DFT results

## ordered Ga0.375Al0.625As (P3m1), P3m1-type order, 12% pairs of dissimilar atoms
DFT (r2SCAN) results
ρ_calc: 4.289 g/cc
mean nearest-neighbour (NN) spacing: 2.454 Å
lattice parameter along the a axis: 4.001 Å
c lattice constant: 26.34 Å